Formula, Space group, System, Theory, Theoretical band gap [eV]
HfZrSe2Te2, C2/m, -, rev-vdW-DF2, 0.00
Ti5In4, -, "(110) film, about 7 Å thick", rev-vdW-DF2, 0.00